Computed values

* Ta5Ru6Cu [Immm]: PBEsol Debye characteristic temperature from elastic data 314.8 K
* Ni5Co3Cu3 [Cm]: MACE-MPA-0 (machine-learned potential) arithmetic mean of the Voigt and Reuss shear moduli 87.72 GPa, Young's modulus (Voigt–Reuss–Hill average) 227.3 GPa, Γ-point frequency of the computational cell's topmost phonon branch 249.7 cm^-1, ΔE_mix vs. C2/m Ni5Cu6 and C2/m Ni5Co6 55.73 meV atom⁻¹, Hill-averaged Poisson ratio 0.295, polycrystalline longitudinal sound velocity 5.833 km s⁻¹